DFT results

(1 0 0) GaB2P3 surface (Imm2, no. 44), slab thickness = 5.1 Å by N12 -> conduction band minimum below the vacuum level 5.37 eV
ScI3, yttrium replacing scandium (Y_Sc) in a sheet, site fraction 1/8 by DFT-LDA -> conduction band minimum below the vacuum level 4.34 eV